Calculated properties

Crystal	Symmetry	System	Method	Heat of formation [eV per atom]	observed
tetragonal La5Ru4As4O6	I4/mmm, tetragonal	-	r2SCAN	-2.3	-
orthorhombic Li4ON2	Imm2, orthorhombic	-	PBEsol	-0.9	-
hexagonal HfSiO4	P6422, hexagonal	-	PBE0	-3.1	HfSiO4 (hafnon (zircon structure), I41/amd): formation enthalpy -2050.6 kJ/mol, or -3.5422 eV/atom (298 K, drop solution calorimetry)
trigonal Li2TaIrTe4	P-3m1, trigonal	non-spin-polarized	r2SCAN	-0.5	-
orthorhombic Li2NiIr2Zn	Amm2, orthorhombic	-	r2SCAN	-0.2	-
monoclinic Pt2GaSbS2	P21, monoclinic	-	HSE06	-0.7	-
trigonal BiTe2	P-3m1, trigonal	-	optB86b-vdW	-0.1	-
monoclinic Zn2AuInSn2Te8	C2/m, monoclinic	-	r2SCAN+rVV10	-0.2	-
rhombohedral Rb6ZnTl6Ge6	R-3, rhombohedral	-	PBEsol	-0.1	-
hexagonal Ti2AlC	P63/mmc, hexagonal	-	r2SCAN	-0.8	-
Si2P2Se	Imm2	-	r2SCANh	-0.3	-
orthorhombic AgZn4Pd2AuO8	Pmmm, orthorhombic	-	HSE06	-0.9	-
tetragonal TiWRu4ZnSn	P4/mmm, tetragonal	-	HSE06	-0.5	-
monoclinic BiS2	C2/m, monoclinic	-	r2SCAN+rVV10	-0.4	-
triclinic PrBO3	P-1, triclinic	-	HSE06	-3.1	-
hexagonal InSiPS	P63mc, hexagonal	-	r2SCAN+rVV10	-0.3	-
tetragonal BaCd2Zn2Se5	P-4m2, tetragonal	-	r2SCAN+rVV10	-1.1	-
triclinic Mg2Ti8N11	P-1, triclinic	-	r2SCAN	-1.7	-
tetragonal Ca3Mg6SnGeSi3	P4mm, tetragonal	-	r2SCAN	-0.4	-
monoclinic Ga2GeSi2As2Se2	C2, monoclinic	-	r2SCANh	-0.3	-
orthorhombic CsAcSiO4	P212121, orthorhombic	-	r2SCAN	-3.1	-
tetragonal KLa3Sc2Ru4As4O5	P4/mmm, tetragonal	-	r2SCAN	-2.1	-
RbPr2LuRe2O12	C2/c	-	r2SCAN	-2.6	-
ScNbO4	I41md	-	r2SCAN	-3.3	-